Calculated properties

According to PET-OMAD-S (machine-learned potential), BaZnAlGa2 [Imm2] has an atomic volume of 21.4 Å³/atom.
According to PBEsol, TiWCo2Si4 [P2/m] has an atomic volume of 12.8 Å³/atom.